When the (221) surface of B2 ScCu is calculated with r2SCAN+rVV10, the work function is 3.35 eV.
When chalcopyrite BeSnP2 is calculated with a model fitted to full electron-phonon transport (PBEsol, on bands fitted to HSE06's, with spin-orbit coupling), the best power factor with holes, as a mean over directions, by a model fitted to full matrix elements is 27 μW/(cm K²).
When Y7Rh3 [P63mc] is calculated with DFT (r2SCAN), the bulk modulus is 61 GPa.
When AgIn2AsTe2 [I-4m2] is calculated with r2SCAN+rVV10, the density is 5.85 g/cm³, the energy above competing phases is 12 meV/atom and the cohesive energy is 3.08 eV/atom.